First-principles data

TiTa2Mo in Immm, (010) surface, 6.9 Å film
functional: r2SCAN
surface formation energy: 2.46 J m-2